We ran r2SCAN+rVV10 on a-Si<sub>3</sub>N<sub>4</sub> with mixed NH<sub>2</sub>/NH termination (restructured, 0.9 NH<sub>2</sub> groups/nm² exchanged for Br) (simulation cell with a 1.16 nm² cross-section parallel to the surface) (remark: one patch of a glass that a learned potential made; the starting surface has a lower form) and found that its lowest unoccupied level of the slab's upper half (relative to vacuum) is -1.00 eV.